Calculated properties

crystal & system & functional & remark & result \\
\hline
bare TiN(100) & bis(cyclopentadienyl)nickel adsorbed on a full inhibitor layer of aniline (bound by aniline → C6H6N* + ½ H2; 4.5 per nm²), 1.78 nm² cell & r2SCAN+rVV10 & its electronic state is in doubt & shortest distance from the molecule's C to an inhibitor's H 2.65 Å; height of the precursor's Ni above the undisturbed layer's top heavy atom 3.5 Å; net Bader charge of the adsorbed molecule 0.01 e \\
clean (111) facet of Cu & pentakis(dimethylamido)tantalum adsorbed on a full inhibitor layer of aniline (bound by aniline → C6H6N* + ½ H2; 5.4 per nm²), less one molecule per cell,, surface cell area 1.48 nm² & r2SCAN+rVV10 & - & shortest distance from the molecule's C to an inhibitor's H 2.61 Å; height of the precursor's Ta above the undisturbed layer's top heavy atom 4.2 Å; net Bader charge of the adsorbed molecule 0.01 e \\